Calculated properties

When Rb2PN5 (Fmmm) is calculated with r2SCAN+D3(BJ), the direction-averaged optical dielectric constant is 2.708 and the isotropically averaged refractive index n(λ → ∞) is 1.646.